Calculated properties

Task: estimate the transition-state theory on optB88-vdW//r²SCAN+rVV10 result for tetrakis(dimethylamido)hafnium adsorbed on a full inhibitor layer of aniline (bound by aniline → aniline*; 1.8 per nm²), less one molecule per cell, on bare (111) face of platinum (1.67 nm² surface unit cell) (remark: not checked against measurements; with estimated vibrations).
Answer: Arrhenius desorption activation energy of the intact molecule at 250 °C 2.18 eV, log10 k_des (k_des in s⁻¹) for desorption of the intact molecule at 150 °C -3.1, log10 k_des (k_des in s⁻¹) for desorption of the intact molecule at 250 °C 1.9 and log10 k_des (k_des in s⁻¹) for desorption of the intact molecule at 350 °C 5.3

Task: estimate the r²SCAN+rVV10 result for the etch step Cl2(g) → Cl (held as an anion, near the surface but with no covalent bond to it) + Cl (on its neighbour Si and the site's own Si), with the surface's Si-Si (the named bond) parted (the first reaction of Cl2 near the Si-Si back bond of (*Si)2SiCl2; once the site has reacted with 1 Cl2) on Si(111) with one Cl bonded to every outermost Si atom (surface unit cell of 1.15 nm²) (remark: an adsorbed atom starts beneath the surface; includes the strain of a crowded layer).
Answer: r‡(Cl-Cl), bond cleaved in the reaction 2.07 angstrom and minimum possible magnitude of the TS imaginary frequency 104 cm^-1

Q: What does r²SCAN+rVV10 give for wurtzite Al0.83Sc0.17N with La on 16.7% of the cation sites (stress-free, one quasi-random Al32Sc8La8N48 cell, uniform polarization reversal through the layered hexagonal structure) (remark: this method missed its lab check; real films switch at far lower fields)?
A: The forward intrinsic coercive field (maximum-slope estimate from the switching path) is 23.4 MV/cm and the homogeneous-switching coercive field from the path's steepest slope, backward is 33.8 MV/cm.

Q: What does r²SCAN give for an O atom (bonded to 2 In and 2 Zn; 2.69 Å from the defect) at an O vacancy holding two H (charge 0; as two H on metals; the missing O was bonded to 4 In; nearest metals In at 2.3 Å, In at 2.6 Å, In at 2.6 Å, In at 2.8 Å and Zn at 3.0 Å) in amorphous InZnO_x (In/Zn = 1/2) (remark: not checked against measurements; a learned potential made the glass; with the core hole its sign may differ)?
A: The initial-state oxygen 1s core-electron binding energy minus its mean value in the film without defects is -0.12 eV and the O 1s binding energy shift without final-state effects, relative to the same atom in the absence of the defect is 0.03 eV.

Task: estimate the rev-vdW-DF2 with spin-orbit coupling result for a 4-layer stack of BN in Ab Ca Ac Cb stacking (stacking order: bottom → top, anions: uppercase) (remark: not checked against measurements).
Answer: valence-band maximum (VBM) energy referenced to the upper vacuum level, at a fraction 0.93 of the path from Γ to K -5.922 eV, fraction of the VBM state localized on layer 1 from the bottom 5 %, fraction of the VBM state localized on layer 2 from the bottom 45 %, fraction of the VBM state localized on layer 3 from the bottom 45 %, fraction of the VBM state localized on layer 4 from the bottom 5 % and CBM energy at the M point referenced to the top-surface vacuum level -1.613 eV

Task: estimate the r²SCAN+rVV10 result for zinc blende GaN doped with 25% La on the cation sites (0 GPa, Ga36La12N48 quasirandom supercell, single configuration) (remark: the same calculation in HSE06 missed its lab check).
Answer: computed band-gap energy (counting any defect levels) 1.45 eV

Task: estimate the ωB97M-V without VV10//ωB97X-D3(BJ) result for gaseous SiF3(NMe2) (name: (dimethylamino)trifluorosilane).
Answer: dipole moment 2.90 D

Task: estimate the r²SCAN + SOC result for ordered Na0.5Li2.5Sn2 in R3m, #160 (r2SCAN-relaxed structure).
Answer: Fermi velocity averaged over the Fermi surface 5.48 ×10⁵ m/s

Task: estimate the CCSD(T)//ωB97X-D3(BJ) result for electron ionization of gaseous Bi(OH)3 with neutral loss of Bi(OH)2 to leave OH⁺ and 2 free electrons (remark: not checked against measurements).
Answer: 0 K thermochemical limit for the reaction 16.34 eV

Q: What does RPBE give for a single Mo adatom on bare CoSi2(111), ending in a Si-Co-Si trilayer (remark: the same calculation in r2SCAN+rVV10 missed its lab check on barriers)?
A: The hopping barrier along the easiest diffusion direction is 2.420 eV.

Task: estimate the G0W0@r²SCAN + r²SCAN relaxation energies result for a W interstitial in HfO2 in Pca21, #29 (remark: a lower state may be missing; spin-orbit coupling matters here, and is left out; less sure for a partly filled d or f shell; the host's gap may be too narrow; not converged with the cell's size; not checked against measurements).
Answer: ε(2+/+) − E_v 3.82 eV and ε(+/0) − E_v 4.40 eV

Q: What does HSE06 on r²SCAN+rVV10 geometries give for silicon-doped Hf0.5Zr0.5O2, antipolar orthorhombic phase (Pbca), dopant concentration 6.25% of cation sites (0 GPa, Hf15Zr15Si2O64 quasirandom supercell, single configuration) (remark: not checked against measurements)?
A: The computed band-gap energy (counting any defect levels) is 5.29 eV.

Task: estimate the HSE06 result for a Ga vacancy with added H near the interface of amorphous HfO2 on amorphous InGa3Zn2O8 (3.0 Å into the amorphous InGa3Zn2O8 from interface 1) (remark: one site in one model; the defect moves or rebonds away from this site; includes a wider rearrangement of the stack; the passivant doesn't stay bonded at the defect; an unsure charge correction; not checked against measurements).
Answer: E_B, positive when bound, relative to interstitial H 4.9 Å deep in amorphous InGa3Zn2O8, E_F = E_VBM of amorphous InGa3Zn2O8 0.84 eV

Q: What does PBEsol give for the band of the Hf-O stretch of OH bonded to Hf (the 3rd highest in wavenumber of 3 such; 2 modes per cell) at the reacting site before the step Hf-O-H* + SiCl4 → Hf-O-SiCl3* + HCl (earlier: HfCl4 binds at O-H and loses Cl as HCl, then H2O replaces the grafted group's Cl with OH, releasing HCl (three times)) on α-cristobalite SiO2(101) surface with 4.9 single silanol groups per nm² (1.6 nm² supercell)?
A: The average length of the stretching bonds is 2.024 angstrom.

Task: estimate the r²SCAN ΔSCF on r²SCAN+rVV10 geometries result for a surface Ti atom (bonded to F and 4 O; 1.4 Å below the surface's top heavy atom; one of 6 alike) of fluorinated anatase TiO2(001), with 4.7 terminal F per nm² (remark: its lab check passed, but had no case like this; the real surface's full reconstruction is left out; less sure for a transition metal in a compound).
Answer: Ti 2p3/2 relative binding energy (substrate line set to zero) -0.02 eV, initial-state component of the Ti 2p3/2 binding energy shift with respect to the substrate line -0.52 eV and Ti 2p3/2 core-level shift from the substrate line (final-state part only) 0.50 eV

Task: estimate the harmonic transition-state theory on r²SCAN+rVV10//rev-vdW-DF2 result for CH3CCH2_ads → CH3CCH_ads + H_ads on silicon-terminated TiSi2(111) with the C54 structure (remark: the same calculation in rev-vdW-DF2 missed its lab check on barriers).
Answer: log10 of the forward rate constant in s⁻¹ at 200 °C 7.1, log10 of the forward rate constant in s⁻¹ at 300 °C 8.1, log10 of the forward rate constant in s⁻¹ at 400 °C 8.9 and log10 of the reverse rate constant in s⁻¹ at 300 °C, per site at unit coverages 6.8